First-principles data

cubic Cu [Fm-3m, no. 225], solute element Ru at the (111)-oriented free surface, surface: unreconstructed (557), step type: A, terrace width: 12.4 Å, step length per Ru: 7.6 Å, substitution site: step-edge Cu
functional: GGA-PBEsol
remark: converged only to about 0.04 eV
ΔΦ relative to the clean surface: 0.10 eV